DFT results

r2SCAN meta-GGA run on a-InGaZnO4 obtained at a quenching rate of 270 K ps⁻¹, O atom (bonded to 2 Ga and 1 Zn; 2.08 Å from the defect) at interstitial H (charge -1; as a hydroxyl; nearest metals Zn at 2.5 Å, In at 2.7 Å, Ga at 2.9 Å, In at 3.0 Å and In at 3.0 Å) (remark: not checked against measurements; a learned potential made the glass; it may ionize in a larger cell; metals trap two of the electrons, and in HSE06 such forms are almost never as stable as charge +1; without the cell's charged background, about 0.2 eV higher per unit of positive charge; with the core hole its sign may differ) finished: initial-state oxygen 1s core-electron binding energy minus its mean value in the film without defects = 0.42 eV, initial-state oxygen 1s core-electron binding energy minus that of the same atom without the defect = 0.22 eV